Computed values

formula & space group & system & theory & remark & surface energy [J/m²] \\
\hline
Sc2S2Te & Immm, orthorhombic & (010) slab, slab thickness = 12.6 Å & GGA-PBEsol & - & 0.43 \\
VCoNi2Si5 & Imm2 & (100) surface, 7.6 Å film & HSE & doubtful: it includes the strain energy of another functional's geometry & 1.79 \\
Sr2Pt2Sn & C2/c & (100) surface, 9.8 Å film & mBEEF & doubtful: it includes the strain energy of another functional's geometry & 0.74 \\
BaCu2Al & Pmmn & (010) surface, 10.4 Å film & r²SCAN & - & 0.95 \\
Zn3MgSeTe3 & Cm, monoclinic & (010) slab, slab thickness = 6.4 Å & PET-OMAD-S (machine-learned potential) & - & 0.29 \\
NbSi2C3 & Imm2, orthorhombic & (100) slab, slab thickness = 9.4 Å & PET-OMat-S (machine-learned potential) & - & 1.84 \\
CdPb4S5 & Immm, orthorhombic & (100) slab, slab thickness = 4.1 Å & PET-MAD-S 1.6 (machine-learned potential) & doubtful: the cells may differ in a second way, such as a distortion that only some of them made, so their differences needn't come from the stated change & 0.23 \\
AgAsO3 & R-3, rhombohedral & (11-20) slab, slab thickness = 9.8 Å & MACE-MPA-0+D3(BJ) (machine-learned potential) & - & 0.61 \\
La6CSb2 & Fm-3m, cubic & (111) slab, slab thickness = 5.8 Å & MACE-MPA-0 (machine-learned potential) & - & 0.40 \\
In2AgCa3 & P4/mmm, tetragonal & (110) slab, slab thickness = 13.1 Å & vdW-DF3-opt2 & doubtful: it includes the strain energy of another functional's geometry & 0.74 \\
AuAg5Zn6 & C2/m & (100) surface, 6.8 Å film & HSE & doubtful: it includes the strain energy of another functional's geometry & 0.85 \\
MoVAs4 & Cm, monoclinic & (010) slab, slab thickness = 6.5 Å & HSE12s & doubtful: it includes the strain energy of another functional's geometry & 1.57 \\
Ca5Sr3 & R-3m, rhombohedral & (11-20) slab, slab thickness = 10.0 Å & TM & doubtful: it includes the strain energy of another functional's geometry & 0.58 \\
Pb2SeTe & I4_1/amd, tetragonal & (100) slab, slab thickness = 6.3 Å & BLYP & doubtful: it includes the strain energy of another functional's geometry & 0.02 \\
Cu2Tl2GeTe4 & Fmm2, orthorhombic & (110) slab, slab thickness = 8.3 Å & GGA-PBEsol & - & 0.23 \\
ZrGeO4 & I4_1/a, tetragonal & (101) slab, slab thickness = 8.8 Å & HSE & - & 1.58 \\